First-principles data

willemite-II trisilicon tetranitride (#220) / BLYP (remark: doubtful: it includes the strain energy of another functional's geometry) / total-energy difference E − E_P63/m 119.8 meV/atom